Calculated properties

Task: estimate the hybrid DFT (HSE06) result for Sr2PuO4 (space group Pbam, orthorhombic).
Answer: theoretical least direct gap 3.51 eV

Q: What does hybrid DFT (HSE06) give for Cs2ReF6 (space group Fm-3m, cubic)?
A: The theoretical least direct gap is 4.17 eV.